Computed values

[r2SCAN+U] Br6 K1 Pu1 Sr1 (P-31c): average atomic basin volume of potassium from Bader analysis = 23.5 Å3, average atomic basin volume of strontium from Bader analysis = 19.8 Å3, average atomic basin volume of plutonium from Bader analysis = 21.6 Å3, average atomic basin volume of bromine from Bader analysis = 46.0 Å3